Computed values

* the gas-phase oxidative addition RuH2(PF3)3 + HI → RuH3I(PF3)3: ωB97X-D3(BJ) (remark: a species has a lower, rearranged form) Hirshfeld charge of the ruthenium atom in the product 0.06 e